Computed values

formula; symmetry; system; method; remark; result
hexagonal HfMoAs(10-10) slab; P-62m, no. 189; 12.2 Å film; WC; -; density of states within about 0.2 eV of the Fermi level 0.597 states/eV per atom
In3GaSe4; P3m1; Zn substituting for Ga, 1 in 4; r2SCAN+D3(BJ); -; substitution energy 0.47 eV
monoclinic CsC2N5(0 0 1) slab; C2/c, no. 15; 12.0 Å film; HSE12; -; calculated smallest direct gap 6.098 eV
8H-silicon carbide; -; Pd replacing Si (Pd_Si) (site 1 of 4), 3.12% Pd; TASK; doubtful: the moment doesn't fit the electron count, so bands are partly filled on this k-mesh; "net spin moment of the cell 0.873 μB; largest spin moment on one atom 0.272 μB"